DFT results

PBEsol gives cubic CdTe(110) surface (slab thickness = 11.5 Å) a nearest-neighbor distance averaged over all atoms of 2.777 Å, a height difference between the highest and lowest nuclei in the film of 9.616 Å and a separation of the closest pair of atoms of 2.757 Å. r2SCAN+D3(BJ) predicts that an atomically thin sheet of hexagonal BiTeCl [P6₃mc] (1-layer) has a nearest-neighbor distance averaged over all atoms of 2.969 Å, a height difference Δz between the highest and lowest atoms of 3.379 Å and a lattice constant a of 4.256 Å. PBEsol gives cubic LaAu(110) surface [Pm3̄m] (slab thickness = 21.0 Å) a nearest-neighbor distance averaged over all atoms of 3.093 Å, a height difference between the highest and lowest nuclei in the film of 18.63 Å and a separation of the closest pair of atoms of 3.043 Å. PBEsol predicts that fcc Ti(110) surface (slab thickness = 5.7 Å) has a nearest-neighbor distance averaged over all atoms of 2.694 Å, a height difference between the highest and lowest nuclei in the film of 4.045 Å and a separation of the closest pair of atoms of 2.694 Å. LDA predicts that ilmenite MgSnO₃(112̄0) surface (slab thickness = 10.5 Å) has a nearest-neighbor distance averaged over all atoms of 1.998 Å, a height difference between the highest and lowest nuclei in the film of 9.915 Å and a separation of the closest pair of atoms of 1.899 Å. PBEsol predicts that monoclinic ZrTiSi₂(010) surface [P2₁/m] (slab thickness = 7.4 Å) has a nearest-neighbor distance averaged over all atoms of 2.493 Å, a height difference between the highest and lowest nuclei in the film of 5.703 Å and a separation of the closest pair of atoms of 2.369 Å. r2SCAN gives the (110) surface of SrCaPCl [P4/mmm] (9.1 Å film) a nearest-neighbor distance averaged over all atoms of 2.879 Å, a height difference between the highest and lowest nuclei in the film of 6.314 Å and a separation of the closest pair of atoms of 2.878 Å. PBE gives a slab model of the (101̄0) surface of Ti₂O (around 10 angstroms thick, outermost titanium swapped out for cobalt) a nearest-neighbor distance averaged over all atoms of 2.092 Å, a height difference Δz between the highest and lowest atoms of 8.059 Å and a dNN between a substituted site and the rest of the film of 2.139 Å. PBEsol predicts that the (11-20) surface of PtCoO2 [R-3m] (8.4 Å film) has a nearest-neighbor distance averaged over all atoms of 1.889 Å, a height difference between the highest and lowest nuclei in the film of 7.002 Å and a separation of the closest pair of atoms of 1.836 Å. r2SCAN predicts that tetragonal NbP(110) surface [I4₁md] (slab thickness = 3.5 Å) has a nearest-neighbor distance averaged over all atoms of 2.457 Å, a height difference between the highest and lowest nuclei in the film of 2.779 Å and a separation of the closest pair of atoms of 2.437 Å. LDA predicts that the (11-20) surface of NiCu3 [R-3m] (3.7 Å film) has a nearest-neighbor distance averaged over all atoms of 2.360 Å, a height difference between the highest and lowest nuclei in the film of 2.377 Å and a separation of the closest pair of atoms of 2.208 Å. PBEsol gives the (010) surface of GaAl3N4 [Cm] (7.8 Å film) a nearest-neighbor distance averaged over all atoms of 1.850 Å, a height difference between the highest and lowest nuclei in the film of 6.355 Å and a separation of the closest pair of atoms of 1.789 Å. PBEsol predicts that hexagonal close-packed Al(101̄0) surface (slab thickness = 14.8 Å) has a nearest-neighbor distance averaged over all atoms of 2.826 Å, a height difference between the highest and lowest nuclei in the film of 13.08 Å and a separation of the closest pair of atoms of 2.807 Å. PBE gives trigonal Ga₃AlAs₂Sb₂(112̄0) surface [P3m1] (slab thickness = 6.3 Å) a nearest-neighbor distance averaged over all atoms of 2.521 Å, a height difference between the highest and lowest nuclei in the film of 4.913 Å and a separation of the closest pair of atoms of 2.446 Å. rev-vdW-DF2 gives an atomically thin sheet of orthorhombic FeCoSeTe [Pmm2] (3 monolayers) (remark: doubtful) a nearest-neighbor distance averaged over all atoms of 2.334 Å, a height difference Δz between the highest and lowest atoms of 14.31 Å and an average interlayer spacing of 5.674 Å. PBE predicts that trigonal Co₂Pd(112̄0) surface [P3̄m1] (slab thickness = 6.6 Å) has a nearest-neighbor distance averaged over all atoms of 2.421 Å, a height difference between the highest and lowest nuclei in the film of 5.514 Å and a separation of the closest pair of atoms of 2.330 Å. PBEsol gives a (001) film of AgCuSn (about 13 Å thick, with Sb for the outermost Sn) a nearest-neighbor distance averaged over all atoms of 2.685 Å, a height difference Δz between the highest and lowest atoms of 9.961 Å and a dNN between a substituted site and the rest of the film of 2.746 Å. PBEsol gives D019 Fe₃Ga(0001) surface (slab thickness = 6.2 Å) a nearest-neighbor distance averaged over all atoms of 2.478 Å, a height difference between the highest and lowest nuclei in the film of 4.526 Å and a separation of the closest pair of atoms of 2.457 Å. PBE+D3(BJ) gives an atomically thin sheet of monoclinic TiMoS₄ [Pm] (2 monolayers) a nearest-neighbor distance averaged over all atoms of 2.401 Å, a height difference Δz between the highest and lowest atoms of 8.948 Å and an average interlayer spacing of 5.853 Å. PBE+D3(BJ) predicts that an atomically thin sheet of monoclinic W₅S₆Se₄ [Cm] (1-layer) has a nearest-neighbor distance averaged over all atoms of 2.440 Å, a height difference Δz between the highest and lowest atoms of 3.596 Å, a lattice constant a of 3.210 Å and a unit-cell parameter b of 27.75 Å. r2SCAN predicts that the (10-10) surface of NiAs-type PtSn [P63/mmc] (14.3 Å film) has a nearest-neighbor distance averaged over all atoms of 2.714 Å, a height difference between the highest and lowest nuclei in the film of 12.78 Å and a separation of the closest pair of atoms of 2.697 Å. PBE+D3(BJ) gives an atomically thin sheet of rhombohedral Sb₂Se₃ (1-layer) a nearest-neighbor distance averaged over all atoms of 2.831 Å, a height difference Δz between the highest and lowest atoms of 6.896 Å and a lattice constant a of 4.004 Å. PBEsol gives a slab model of the (0001) surface of Si₃N₄ (around 7 angstroms thick, outermost nitrogen swapped out for arsenic) a nearest-neighbor distance averaged over all atoms of 1.791 Å, a height difference Δz between the highest and lowest atoms of 8.249 Å and a dNN between a substituted site and the rest of the film of 2.823 Å. PBEsol gives the (0001) surface of K3Sb [P63/mmc] (21.4 Å film) a nearest-neighbor distance averaged over all atoms of 3.517 Å, a height difference between the highest and lowest nuclei in the film of 19.54 Å and a separation of the closest pair of atoms of 3.476 Å.